[r2SCAN] V2InN (space group #194): ρ_calc = 7.03 g/cm³, ΔE vs. competing phases = 89 meV atom⁻¹, atomization energy per atom = 4.86 eV atom⁻¹, Fermi-level density of states = 0.25 per eV per atom
[r2SCAN+rVV10] AgAu7 (space group Fm-3m), (111) surface: surface energy γ = 1.22 J m⁻²
[r2SCAN] NdCuO2 (space group R-3m): formation energy per atom = -2.44 eV atom⁻¹
[r2SCAN] monoclinic Ta6S: elastic shear modulus = 82 GPa, modulus of elasticity = 217 GPa
[r2SCAN] GdTl(101) surface (space group #123): surface energy γ = 0.86 J m⁻²
[r2SCAN+U ΔSCF, scaled to measurement] LuYO2F2 (space group #160): estimated position of the lowest-energy 4f–5d absorption of trivalent cerium = 3.40 eV
[r2SCAN+rVV10] Bi5Ga2O12 (space group #12) (remark: the magnetic order is undecided): largest atomic magnetic moment = 0.09 μ_B, magnetization = 0.04 T, unsigned degree of spin polarisation at EF = 73 %, energetic preference for ferromagnetism over the lowest-lying alternative ordering = 2 meV per magnetic atom
[r2SCAN] W2N (space group #194): magnetic moment per atom = 0.00 Bohr magnetons per atom
[r2SCANh] Sn2Nb2O7 (space group #12): computed minimum direct band gap = 2.74 eV, computed band gap with SOC = 2.52 eV, ρ_calc = 5.69 g/cm³, ΔE vs. competing phases = 110 meV atom⁻¹; vs experiment: Sn2Nb2O7 (pyrochlore, Fd-3m): band gap 2.4 eV
[r2SCAN] Ag8In8OTe15 (space group #5): bulk modulus = 40 GPa
[r2SCAN, against HSE06's band edges] tetragonal SrHfO3, interstitial Zn atom (Zn_i): donor ionization energy = 1.72 eV, EA − EV = 5.04 eV, deepest defect level measured from the nearest band edge = 1.72 eV
[a search for hops corrected in HSE06 (with a learned potential, which alone relaxed some or all structures)] PrYO3 (space group #62): HSE06 migration barrier of interstitial H along the lowest-energy path = 0.494 eV
[r2SCAN] BaPtZn (space group #194), neutral Ba vacancy (VBa): total magnetic moment change ΔM upon vacancy formation = 0.00 μ_B
[the study of a defect (r2SCAN, against HSE06's band edges)] Bi12SiO20 (space group #197), Pd dopant on a Si site (PdSi): E_f(defect) at EF = (EV + EC)/2 for the most favorable chemical potentials = 1.80 eV
[r2SCAN] Cu6AlO8 (space group #71): ρ_calc = 4.95 g/cm³, ΔE vs. competing phases = 109 meV atom⁻¹, atomization energy per atom = 4.37 eV atom⁻¹, Fermi-level density of states = 0.03 per eV per atom
[r2SCAN] Sc2Te3 (space group #70), nonmagnetic calculation: formation energy per atom = -1.44 eV atom⁻¹
[r2SCAN+U] Ba7Ca2Mn5O20 (space group R-3m): formation energy per atom = -2.64 eV atom⁻¹
[r2SCAN+rVV10] Cs2GeO2Se (space group #14): formation energy per atom = -1.66 eV atom⁻¹
[r2SCAN] Pd5Au2Sb (space group I4/mmm), (114) surface: work function = 4.97 eV
[HSE06] Ca2CdO3 (space group #63): atomic volume = 16.0 Å^3/atom
[r2SCAN] HfWRe (space group Imma): elastic shear modulus = 90 GPa, modulus of elasticity = 241 GPa
[r2SCAN+U] LaCrTeO6 (space group #163): atomic volume = 13.4 Å^3/atom
[r2SCAN+rVV10] CaSnSe2 (space group R-3m): ρ_calc = 4.91 g/cm³, ΔE vs. competing phases = 73 meV atom⁻¹, atomization energy per atom = 4.11 eV atom⁻¹
[r2SCAN+rVV10] Mn2B3 (space group Cmcm): bulk modulus = 230 GPa